formula  symmetry  system  method  remark  k_L (T = 300 K, boundary scattering length 20 nm) [W/m·K]  k_L (T = 300 K, boundary scattering length 100 nm) [W/m·K]  k_L (T = 300 K, boundary scattering length 1000 nm) [W/m·K]
rhombohedral indium gallium zinc oxide (ZnInGaO₄)  R3m  Si-for-In substitution, ordered model, charge +1, no free-carrier scattering, 1e20 defects/cm³, averaged over directions  PBEsol (partly with r2SCAN force constants) + T-matrix and Boltzmann transport  the same calculation in r2SCAN missed its lab check on dopants that give free carriers; the defect's scattering is probably a little low; the real, disordered material conducts heat much less well  4.90  8.51  14.4